1. PbIrF6 [R-3]: vdW-DF-cx formation energy -2.0 eV/atom
2. iron aluminum vanadium silicide (Fe₆Al₃VSi₂) [Cmmm, #65]: HSE formation energy 0.0 eV/atom
3. ordered W₁.₅Mo₀.₅Rh [Fmm2, #42]: BEEF-vdW formation energy 0.2 eV/atom
4. Sc₂GeSe₄ [C2/m, #12]: DFT-LDA (remark: doubtful: it includes the strain energy of another functional's geometry) formation energy -1.3 eV/atom
5. PbSb₂S₄ [R3̄m, #166]: r2SCAN+rVV10+SOC formation energy -0.4 eV/atom
6. yttrium cadmium bismuth oxide (YCd₂BiO₆) [R3, #146]: r²SCAN formation energy -1.8 eV/atom
7. ordered KSnSe₂.₅S₀.₅ [P1, #1]: optB88-vdW (remark: doubtful: it includes the strain energy of another functional's geometry) formation energy -0.7 eV/atom
8. Cu2Ga2SeSTe2 [C2]: vdW-DF3-opt2 formation energy -0.3 eV/atom
9. Zr₂TiNi intermetallic [P4mm, #99]: WC (remark: doubtful: it includes the strain energy of another functional's geometry) formation energy -0.2 eV/atom
10. Zr₂AuAl₂ intermetallic [P4/mbm, #127]: r2SCAN+rVV10 (remark: doubtful: it includes the strain energy of another functional's geometry) formation energy -0.6 eV/atom
11. Hf3TiCN3 [P4/mmm]: GGA-PBEsol formation energy -1.7 eV/atom
12. rubidium chloride (RbCl₂) [I4/mmm, #139]: mBEEF formation energy -1.5 eV/atom
13. Ru2PtNi [Pmmm]: vdW-DF-C09 formation energy 0.1 eV/atom
14. tantalum hafnium vanadium nitride (Ta₂HfVN₄) [P4mm, #99]: HSE (remark: doubtful: it includes the strain energy of another functional's geometry) formation energy -1.2 eV/atom
15. YNiCuZn intermetallic [R3m, #160]: DFT-LDA formation energy -0.3 eV/atom
16. molybdenum palladium silicide (Mo₄PdSi₅) [P4/mmm, #123]: MS-B86bl (remark: doubtful: it includes the strain energy of another functional's geometry) formation energy -0.1 eV/atom
17. Hf₂TiZr₆Ag₃ intermetallic [Cmmm, #65]: HSE formation energy 0.0 eV/atom
18. PdPt₅Ag₂ intermetallic [Immm, #71]: r²SCAN formation energy 0.0 eV/atom
19. Ga2AlB2P5 [R3m]: GGA-PBEsol formation energy -0.2 eV/atom
20. Hf2GaBi3 [P-4m2]: r²SCAN formation energy -0.2 eV/atom
21. In4AlAs2P3 [Imm2]: AM05 (remark: doubtful: it includes the strain energy of another functional's geometry) formation energy -0.2 eV/atom
22. CdSe [P3221]: r²SCAN (remark: doubtful: it includes the strain energy of another functional's geometry) formation energy -0.7 eV/atom; vs experiment: CdSe (hexagonal, P63mc): formation enthalpy -136 kJ/mol
23. ZnCd2HgSe4 [Cm]: HSE formation energy -0.7 eV/atom
24. Ta2ZrMoP4 [Pmm2]: WC (remark: doubtful: it includes the strain energy of another functional's geometry) formation energy -1.0 eV/atom
25. ZnAu2Sn [Fm-3m]: vdW-DF-cx formation energy -0.1 eV/atom
26. potassium mercury fluoride (KHgF) [P4/nmm, #129]: GGA-PBEsol formation energy -1.7 eV/atom
27. barium mercury bismuth hydride (BaHgBiH) [P4/nmm, #129]: GGA-PBEsol formation energy -0.5 eV/atom
28. zirconium gallium selenide (ZrGaSe) [P4/nmm, #129]: WC (remark: doubtful: it includes the strain energy of another functional's geometry) formation energy -1.0 eV/atom
29. ordered Cd₀.₅Hg₀.₅S₀.₂₅Se₀.₇₅ [P3m1, #156]: HSE formation energy -0.5 eV/atom
30. AuPt₂ intermetallic [P3̄m1, #164]: RPA@r2SCAN formation energy 0.1 eV/atom
31. LuTeCl [P4/nmm]: SevenNet-l3i5 (machine-learned potential) formation energy -1.6 eV/atom
32. SrAu₂Sn intermetallic [R3̄m, #166]: SevenNet-0 (machine-learned potential) formation energy -0.6 eV/atom